First-principles data

1. lithium aluminum selenide in Pna21, (010)-oriented surface, 4.1-Å-thick slab: DFT-PBEsol γ_surf 0.28 J/m2
2. SrRuSn3 in I4mm, (100)-oriented surface, 4.8-Å-thick slab: PET-OMat-S (machine-learned potential) γ_surf 0.67 J/m2